Simulation summary

## C₁₅H₁₄FNO₂ (P1̄, No. 2)
r2SCAN+rVV10 results
average QTAIM atomic volume of C: 10.0 Å^3
average QTAIM atomic volume of H: 5.8 Å^3
average QTAIM atomic volume of O: 17.7 Å^3
average QTAIM atomic volume of N: 13.0 Å^3
average QTAIM atomic volume of F: 15.4 Å^3

## RbLiZrS₃ (P2₁/m, No. 11)
r2SCAN meta-GGA results
average QTAIM atomic volume of Rb: 27.8 Å^3
average QTAIM atomic volume of Li: 3.3 Å^3
average QTAIM atomic volume of Zr: 12.7 Å^3
average QTAIM atomic volume of S: 33.0 Å^3

## Mg2CoRuGe2 (Ibam)
r2SCAN meta-GGA results
average QTAIM atomic volume of Mg: 6.4 Å^3
average QTAIM atomic volume of Co: 14.6 Å^3
average QTAIM atomic volume of Ru: 20.1 Å^3
average QTAIM atomic volume of Ge: 25.4 Å^3

## BaPd2In5 (Immm)
r2SCAN meta-GGA results
average QTAIM atomic volume of Ba: 28.5 Å^3
average QTAIM atomic volume of Pd: 23.4 Å^3
average QTAIM atomic volume of In: 24.1 Å^3

## Mn₂SiO₄ olivine
r2SCAN+U results
average QTAIM atomic volume of Mn: 10.4 Å^3
average QTAIM atomic volume of Si: 2.9 Å^3
average QTAIM atomic volume of O: 14.4 Å^3

## Fe₂Pd₈Ag (C2/m, No. 12)
r2SCAN meta-GGA results
average QTAIM atomic volume of Fe: 10.5 Å^3
average QTAIM atomic volume of Pd: 15.8 Å^3
average QTAIM atomic volume of Ag: 15.3 Å^3

## Sc₃MgIr₂ (P4/mmm, No. 123)
r2SCAN meta-GGA results
average QTAIM atomic volume of Sc: 11.8 Å^3
average QTAIM atomic volume of Mg: 28.3 Å^3
average QTAIM atomic volume of Ir: 26.3 Å^3

## ordered KCd₀.₅Zn₀.₅F₃ (Fm3̄m, No. 225)
r2SCAN meta-GGA results
average QTAIM atomic volume of K: 19.4 Å^3
average QTAIM atomic volume of Cd: 13.5 Å^3
average QTAIM atomic volume of Zn: 8.2 Å^3
average QTAIM atomic volume of F: 14.8 Å^3